Task: estimate the AM05 result for Ca$_{2}$ZrRuO$_{6}$ [P4/mmm, tetragonal] (at the lattice parameters of Sr$_{2}$ZrRuO$_{6}$).
Answer: mean density of states in a window of roughly ±0.2 eV centred on E$_{F}$ 0.489 states/eV per atom

Task: estimate the PBE result for ZnSnCu$_{2}$O$_{4}$ [I4mm, tetragonal].
Answer: mean density of states in a window of roughly ±0.2 eV centred on E$_{F}$ 0.331 states/eV per atom

Task: estimate the LDA result for TaSi3C2Ge2 [P3m1].
Answer: mean density of states in a window of roughly ±0.2 eV centred on E$_{F}$ 0.371 states/eV per atom

Q: What does PBE+U give for Cs$_{2}$LiMnF$_{6}$ [Fm$\bar{3}$m, cubic]?
A: The mean density of states in a window of roughly ±0.2 eV centred on E$_{F}$ is 0.453 states/eV per atom, the spin polarization near E$_{F}$ is 100 % and the largest atomic spin magnetic moment is 3.904 μB.

Task: estimate the PBEsol result for CoAg [Cmmm].
Answer: mean density of states in a window of roughly ±0.2 eV centred on E$_{F}$ 1.161 states/eV per atom, average v$_{F}$ 3.080 10⁵ m/s, spin polarization near E$_{F}$ -75.48 % and largest atomic spin magnetic moment 1.744 μB

Q: What does PBEsol give for PdNi$_{3}$ [Cmmm, orthorhombic] (under biaxial strain of -1.2% in the (100) plane)?
A: The mean density of states in a window of roughly ±0.2 eV centred on E$_{F}$ is 1.624 states/eV per atom, the spin polarization near E$_{F}$ is -78.12 %, the largest atomic spin magnetic moment is 0.720 μB, the strain energy is 4.220 meV/atom and the average in-plane stress (σ$_{xx}$ + σ$_{yy}$)/2 (tensile > 0) is -4.766 GPa.

Task: estimate the PBEsol result for ZrW$_{2}$MoN$_{4}$ [P2/m, monoclinic] (under uniaxial strain of -0.8% in the [100] direction) (remark: doubtful: the k-mesh, or the interpolation on it, may be too coarse).
Answer: mean density of states in a window of roughly ±0.2 eV centred on E$_{F}$ 0.406 states/eV per atom

Q: What does PBE+D3 give for Au3AgIn [P3m1] (+2% biaxial strain in the (0001) plane, other dimensions held)?
A: The mean density of states in a window of roughly ±0.2 eV centred on E$_{F}$ is 0.335 states/eV per atom, the strain energy is 9.040 meV/atom and the average in-plane stress (σ$_{xx}$ + σ$_{yy}$)/2 (tensile > 0) is 3.543 GPa.

Q: What does LDA give for In [Im$\bar{3}$m, cubic]?
A: The mean density of states in a window of roughly ±0.2 eV centred on E$_{F}$ is 0.482 states/eV per atom.

Q: What does PBEsol give for Zr$_{4}$TiN$_{5}$ [R$\bar{3}$m, rhombohedral]?
A: The mean density of states in a window of roughly ±0.2 eV centred on E$_{F}$ is 0.344 states/eV per atom.

Task: estimate the PBEsol result for SrNbO$_{2}$Se [P4/mmm, tetragonal].
Answer: mean density of states in a window of roughly ±0.2 eV centred on E$_{F}$ 0.306 states/eV per atom

Q: What does PBE give for CuSiO$_{3}$ [Pmn2$_{1}$, orthorhombic] (external pressure of 2 GPa)?
A: The mean density of states in a window of roughly ±0.2 eV centred on E$_{F}$ is 0.359 states/eV per atom.

Q: What does PBE give for TaMoSe$_{4}$ [P$\bar{6}$m2, hexagonal]?
A: The mean density of states in a window of roughly ±0.2 eV centred on E$_{F}$ is 0.436 states/eV per atom.

Q: What does r2SCAN give for Co$_{5}$Pd [Cm, monoclinic] (ferromagnetic)?
A: The mean density of states in a window of roughly ±0.2 eV centred on E$_{F}$ is 0.766 states/eV per atom, the spin polarization near E$_{F}$ is -68.09 % and the largest atomic spin magnetic moment is 1.998 μB.

Task: estimate the PBEsol result for a free-standing 2D crystal of Ti$_{2}$Pt$_{2}$S$_{4}$Te$_{3}$Se (at the lattice parameters of Sn$_{2}$Pt$_{2}$S$_{4}$Te$_{3}$Se) (remark: doubtful).
Answer: mean density of states in a window of roughly ±0.2 eV centred on E$_{F}$ 0.286 states/eV per atom

Q: What does r2SCAN give for La2NiAlO6 [P4/mmm]?
A: The mean density of states in a window of roughly ±0.2 eV centred on E$_{F}$ is 0.116 states/eV per atom and the spin polarization near E$_{F}$ is -9.93 %.

Task: estimate the PBEsol result for Mn2Ir3Cu3 [P-4m2] (at 15 GPa).
Answer: mean density of states in a window of roughly ±0.2 eV centred on E$_{F}$ 0.692 states/eV per atom, spin polarization near E$_{F}$ 34.99 % and largest atomic spin magnetic moment 2.944 μB

Task: estimate the LDA result for a sheet of NbTe2 (on the lattice of MoTe2).
Answer: mean density of states in a window of roughly ±0.2 eV centred on E$_{F}$ 1.223 states/eV per atom

Q: What does r2SCAN give for B2 IrAl [Pm$\bar{3}$m, cubic] (remark: doubtful)?
A: The mean density of states in a window of roughly ±0.2 eV centred on E$_{F}$ is 0.233 states/eV per atom.

Q: What does PBE give for Ba$_{2}$BiTaO$_{6}$ [P4/mmm, tetragonal] (external pressure of 16 GPa)?
A: The mean density of states in a window of roughly ±0.2 eV centred on E$_{F}$ is 0.114 states/eV per atom.

Q: What does PBEsol give for RuCo$_{3}$Si$_{4}$ [R3, rhombohedral]?
A: The mean density of states in a window of roughly ±0.2 eV centred on E$_{F}$ is 0.590 states/eV per atom, the spin polarization near E$_{F}$ is -43.35 % and the largest atomic spin magnetic moment is 0.276 μB.

Q: What does TPSS give for Mg$_{2}$PtAg [P4/mmm, tetragonal]?
A: The mean density of states in a window of roughly ±0.2 eV centred on E$_{F}$ is 0.329 states/eV per atom and the average v$_{F}$ is 8.011 10⁵ m/s.

Task: estimate the PBE result for La$_{2}$RuAlO$_{6}$ [I4/m, tetragonal].
Answer: mean density of states in a window of roughly ±0.2 eV centred on E$_{F}$ 0.429 states/eV per atom, spin polarization near E$_{F}$ -89.48 % and largest atomic spin magnetic moment 0.543 μB

Task: estimate the PBEsol result for AlAg [Pm$\bar{3}$m, cubic].
Answer: mean density of states in a window of roughly ±0.2 eV centred on E$_{F}$ 0.450 states/eV per atom and average v$_{F}$ 8.547 10⁵ m/s